Computed values

Task: estimate the phonons at Γ and the response to a field (r2SCAN) result for Ag₂ZnSiTe₄ (space group I4̄2m) (temperature: 600, bands: hse06, carriers: electrons, doping: 19).
Answer: low-frequency dielectric constant used as input to AMSET 12.2 and effective POP energy 21 meV

Q: What does phonons at Γ and the response to a field (r2SCAN) give for SnGeSe2 (space group R3m) (temperature: 900, bands: hse06, carriers: electrons, doping: 19)?
A: The low-frequency dielectric constant used as input to AMSET is 21.3 and the effective POP energy is 25 meV.